Computed values

Ba6CdSn3Nb2O18 (I4mm) | DFT-HSE06 (remark: or more) | HSE06-calculated hole mass mh along the highest-mass direction: 50 mₑ